formula	space group	functional	mean Ga-site bond distance (CN = 6) [Å]
BaGaO6Ti2	Cm	r²SCAN	2.032
Sc2GaAlN4	Cm	GGA-PBEsol	2.168